rev-vdW-DF2 predicts that Al(acac)I2 adsorbed on Al-terminated Ni2Al3(10-11) (acac: acetylacetonate) (remark: some starts fell apart, so it may be short-lived) has a r_max(Al–I), adsorbate-internal bonds of 2.58 Å.